DFT results

formula	space group	functional	result
C2H16B9N	P21, monoclinic	r2SCAN+rVV10	hole mass 12° off the bc-plane normal 3.1 mₑ; effective hole mass parallel to b 5.0 mₑ; hole mass 12° off the c-axis 7.7 mₑ
Sr2NiPaO6	C2/m, monoclinic	r2SCAN+U	hole mass 11° off the bc-plane normal 0.49 mₑ; effective hole mass parallel to b 2.5 mₑ; hole mass 11° off the c-axis 2.9 mₑ
La4Cu3MoO12	P21/m, monoclinic	r2SCAN	effective hole mass parallel to b 6.6 mₑ; effective hole mass along the crystallographic c axis 8.8 mₑ
Sr3CdTa2O9	C2, monoclinic	r2SCAN	effective mass of holes at an angle of 14° to [10−1] 1.7 mₑ; effective hole mass parallel to b 1.8 mₑ; effective mass of holes at an angle of 3° to [101] 3.3 mₑ
Ba6Mn5O16	Cmce, orthorhombic	r2SCAN+U	effective mass of holes in the a direction 2.0 mₑ; effective hole mass parallel to b 28 mₑ
CaMgGeO4	Pnma, orthorhombic	r2SCAN	effective hole mass parallel to b 3.2 mₑ; effective mass of holes in the a direction 4.3 mₑ; effective hole mass along the crystallographic c axis 7.3 mₑ
Ba5Te4Se	Immm, orthorhombic	r2SCAN+rVV10	effective hole mass parallel to b 0.59 mₑ; effective mass of holes in the a direction 0.72 mₑ; effective hole mass along the crystallographic c axis 0.88 mₑ
FeAm2SbO7	Imma, orthorhombic	r2SCAN+U	effective hole mass parallel to b 1.6 mₑ; effective hole mass along the crystallographic c axis 5.6 mₑ; effective mass of holes in the a direction 10 mₑ
NaNdTe2	R-3m, rhombohedral	r2SCAN+rVV10	basal-plane hole effective mass 0.55 mₑ; effective hole mass along the crystallographic c axis 1.1 mₑ
BaCa2F8	C2/m, monoclinic	r2SCAN	effective hole mass parallel to b 2.5 mₑ; mh* (13° from c*) 13 mₑ; mh* (13° from a) 16 mₑ
CrSn3(PO4)6	R3, rhombohedral	r2SCAN	basal-plane hole effective mass 16 mₑ; effective hole mass along the crystallographic c axis 4.1 mₑ
Sr3PbTe4	Pmmm, orthorhombic	r2SCAN+rVV10	effective hole mass parallel to b 0.098 mₑ; effective mass of holes in the a direction 3.8 mₑ; effective hole mass along the crystallographic c axis 4.3 mₑ
Sr3ZnPdO6	R-3c, rhombohedral	r2SCAN	basal-plane hole effective mass 4.4 mₑ; effective hole mass along the crystallographic c axis 1.3 mₑ
RbAgAu2S2	C2/m, monoclinic	r2SCAN+rVV10	hole mass 11° off the bc-plane normal 0.37 mₑ; effective hole mass parallel to b 0.43 mₑ; hole mass 11° off the c-axis 0.89 mₑ
LaPrCu2O2S2	P4mm	r2SCAN	basal-plane hole effective mass 0.91 mₑ; effective hole mass along the crystallographic c axis 5.3 mₑ
Mo9O25	Pc, monoclinic	r2SCAN+U	effective mass of holes in the a direction 0.71 mₑ; effective hole mass parallel to b 1.1 mₑ